{"compound": "BiCaLaO6Sr", "space_group": "Pc", "system": "mobile holes (h⁺)", "method": "r2SCAN with spin–orbit coupling", "remark": "The holes are so heavy that they may hop rather than move in bands, which the calculation assumes", "thermopower S with 1e+18 carriers/cm³ at 900 K [μV/K]": 854, "thermopower S with 1e+19 carriers/cm³ at 900 K [μV/K]": 656, "thermopower S with 1e+20 carriers/cm³ at 900 K [μV/K]": 457, "thermopower S with 1e+21 carriers/cm³ at 900 K [μV/K]": 259}